compound	symmetry	case	theory	remark	γ_surf [J/m^2]
fcc Rh	-	(001)-oriented surface, slab thickness = 7.7 Å	PW91	doubtful: it includes the strain energy of another functional's geometry	2.38
ordered Cd0.4Zn0.6S0.6Se0.4	R3m	(11-20)-oriented surface, slab thickness = 3.9 Å	LDA	-	0.44
ordered In0.4Ga0.4Al0.2Sb	R3m	(11-20)-oriented surface, slab thickness = 9.0 Å	PBE	-	0.37
AgPS3	C2/m	(010) surface, 10.1 Å film	PBEsol	-	0.26
AlBN2	P3m1	(11-20)-oriented surface, slab thickness = 4.3 Å	MACE-MPA-0 (machine-learned potential)	-	1.05
Zr2InC MAX phase	P63/mmc	(11-20) surface, 5.0 Å film	LDA	doubtful: it includes the strain energy of another functional's geometry	2.24
Ga5As4Sb	Cm	(010) surface, 6.1 Å film	PBEsol	-	0.67
CaPd2Ge2	I4/mmm	(100) surface, 4.4 Å film	PET-OMat-S (machine-learned potential)	-	0.81
Fe2CoPt	Cmcm	(001)-oriented surface, slab thickness = 6.1 Å	PBEsol	-	2.19
WMoN	I-4m2	(100)-oriented surface, slab thickness = 6.3 Å	PBE	doubtful: it includes the strain energy of another functional's geometry	1.95
marcasite RuP2	-	(110)-oriented surface, slab thickness = 7.7 Å	PBE	doubtful: it includes the strain energy of another functional's geometry	1.78
hexagonal CdTe	-	(11-20)-oriented surface, slab thickness = 11.6 Å	r2SCAN	doubtful: it includes the strain energy of another functional's geometry	0.24
IrPtO4	P-421m	(100)-oriented surface, slab thickness = 9.1 Å	PBE	-	1.38
Bi4Te2Se	R-3m	(11-20)-oriented surface, slab thickness = 11.0 Å	PBE	doubtful: it includes the strain energy of another functional's geometry	0.47
Ni3Sn2Sb2	C2/m	(001) surface, 5.1 Å film	vdW-DF-cx	doubtful: it includes the strain energy of another functional's geometry	1.05
BaPtSi3	I4mm	(100)-oriented surface, slab thickness = 6.6 Å	WC	doubtful: it includes the strain energy of another functional's geometry	1.07